Simulation summary

r2SCAN+rVV10 predicts that triclinic (N2H6)(C2O2N8) [P-1, triclinic] has an energy separation ΔE to the next valence band of 0.48 eV.
DFT (r2SCAN) predicts that B4 MgO has an energy separation ΔE to the next valence band of 0.28 eV.
r2SCAN+rVV10 gives cubic Fr2NaNdBr6 [Fm-3m, cubic] an energy separation ΔE to the next valence band of 0.00 eV.
DFT (r2SCAN) gives Na5AuO2(CO3) [Pmm2] an energy separation ΔE to the next valence band of 0.05 eV.
DFT (r2SCAN) gives monoclinic KSeO2F [P2_1/m, monoclinic] an energy separation ΔE to the next valence band of 0.00 eV.
r2SCAN+rVV10 predicts that tetragonal RbLi2SbS4 [I-42m, tetragonal] has an energy separation ΔE to the next valence band of 0.00 eV.
r2SCAN+rVV10 predicts that monoclinic Pb2Zr3S8 [C2/m, monoclinic] has an energy separation ΔE to the next valence band of 0.41 eV.
r2SCAN+rVV10 predicts that triclinic C17H13BF2N2O [P-1, triclinic] has an energy separation ΔE to the next valence band of 0.09 eV.
r2SCAN+rVV10 predicts that orthorhombic Rb2PdWS4 [Fddd, orthorhombic] has an energy separation ΔE to the next valence band of 0.23 eV.
DFT (r2SCAN) gives Na2Sc2ZrS6 [C2/m] an energy separation ΔE to the next valence band of 0.00 eV.
r2SCAN+rVV10 predicts that trigonal MgCdSeS [P3m1, trigonal] has an energy separation ΔE to the next valence band of 0.00 eV.
r2SCAN+rVV10 gives tetragonal In2PoSe2 [I4_1md, tetragonal] an energy separation ΔE to the next valence band of 0.00 eV.
r2SCAN+rVV10 gives rhombohedral RbAg2YCl6 [R3, rhombohedral] an energy separation ΔE to the next valence band of 0.00 eV.
DFT (r2SCAN) predicts that tetragonal La2ReO5 [I4/m, tetragonal] has an energy separation ΔE to the next valence band of 0.00 eV.
r2SCAN+rVV10 predicts that Sr2CaBr6 [P42/mnm] has an energy separation ΔE to the next valence band of 0.00 eV.
r2SCAN+rVV10 predicts that orthorhombic Rb2LiAlSb2 [Ibam, orthorhombic] has an energy separation ΔE to the next valence band of 0.02 eV.